Simulation summary

Q: What does LAK on r2SCAN geometries give for an O atom (bonded to 2 In and 1 Ga at 1.92 to 2.17 Å) in amorphous In-Ga mixed oxide with a molar In-to-Ga ratio of 2:1 (non-defective cell, melt-quench realization 7) (remark: such values missed their lab check; a learned potential made the glass)?
A: The electric quadrupole coupling constant C_Q of the O-17 nucleus is 4.09 MHz.

Task: estimate the HSE06 on r2SCAN geometries result for an O atom (bonded to 3 In and 1 Zn; 3.14 Å from the defect) at an O vacancy (charge +2; the missing O was bonded to 4 In; nearest metals In at 2.2 Å, In at 2.4 Å, In at 2.6 Å, Ga at 2.7 Å and In at 2.8 Å) in a-InGaZnO (In:Ga:Zn = 2:3:1) (remark: such values missed their lab check; a learned potential made the glass).
Answer: electric quadrupole coupling constant C_Q of the O-17 nucleus -1.85 MHz